A-La₂O₃, Y dopant on a La site, charge +1, spin 1/2, about C1 symmetry, nucleus: La with 7 O at 2.33 to 2.80 Å, 2.8 Å from the atom with the most spin by HSE06 hybrid DFT (remark: the isotropic part lacks core polarization) => isotropic ¹³⁹La hyperfine coupling a -14.2 MHz, axial ¹³⁹La hyperfine coupling b (A∥ = a + 2b) -0.78 MHz